Task: estimate the VASP (PBE, one k-point) result for the Te impurity in 3-µm-thick silicon with a doping concentration of 6 × 10¹⁴ cm⁻³.
Answer: E_CBM − E(last level) 0.382 eV and decimal logarithm of the dark-current density Jd -16.5 A/cm²